Simulation summary

Formula, Space group, Case, Functional, Remark, Result
alpha-quartz silica, #154, "V_O-S_O complex, charge +1, spin 1/2, about C1 symmetry, nucleus: S with 2 Si at 2.10 Å, part of the defect, 2.1 Å from the atom with the most spin", DD-PBE0 on HSE06 geometries, "this charge is never the stable one; the sign means little, as η is near 1", ³³S nuclear quadrupole coupling constant 22.2 MHz
germanium (Ge), -, "S_Ge-B_Ge complex, at the measured lattice, charge 0, spin 1/2, about Cs symmetry, nucleus: S with 1 B at 2.01 Å and 2 Ge at 2.46 Å, part of the defect, 2.96 Å from the atom with the most spin", DFT-HSE06, -, ³³S nuclear quadrupole coupling constant 21.8 MHz; asymmetry parameter η 0.08; Voronoi atomic spin population ρ 0.113 electrons; atomic s spin population ρs (PAW sphere) 0.021 electrons; integrated p spin density inside the atomic PAW sphere 0.060 electrons; d contribution to the site's PAW-sphere spin magnetisation 0.002 electrons
diamond cubic Si, Fd-3m, "S on Si's site next to Sb on Si's site, charge 0, spin 1/2, about C3v symmetry, nucleus: S with 3 Si at 2.31 Å, part of the defect, 2.31 Å from the atom with the most spin", PBEsol on HSE06 geometries, the cell is far too small for this state, ³³S nuclear quadrupole coupling constant 24.6 MHz; Voronoi atomic spin population ρ 0.030 electrons
baddeleyite-type hafnia, -, "Zr_Hf-S_O complex, charge +1, spin 1/2, on the O site with 3 Hf at a mean 2.08 Å, about C1 symmetry, nucleus: S with 2 O at 2.35 to 2.58 Å, 3 Hf at 2.43 to 2.78 Å and 1 Zr at 2.89 Å, part of the defect and with the most spin", DFT-HSE06, this charge is never the stable one, ³³S nuclear quadrupole coupling constant -32.5 MHz; asymmetry parameter η 0.17; Voronoi atomic spin population ρ 0.545 electrons; atomic s spin population ρs (PAW sphere) 0.014 electrons; integrated p spin density inside the atomic PAW sphere 0.360 electrons; d contribution to the site's PAW-sphere spin magnetisation 0.005 electrons